a regular As-As bond with added 2 H near the interface of Al2O3 on As-terminated In0.5Ga0.5As(001) (1.2 Å into the In0.5Ga0.5As from interface 1, the upper As-terminated (001) face of In0.5Ga0.5As against Al2O3) was studied in DFT (r2SCAN) (remark: one site in one model; one charge is only metastable; the same calculation in HSE06 missed its lab check), where its transition level above valence band of In0.5Ga0.5As (+1/0) equals -0.21 eV.